DFT results

Task: estimate the DFT (r2SCAN) result for the (213) Cu₄MnTe₄ surface [I4̄2m, No. 121].
Answer: surface energy 0.36 J/m2

Q: What does r2SCAN+rVV10 give for the (013) surface of ScTiGe4 [Amm2]?
A: The surface energy is 1.37 J/m2.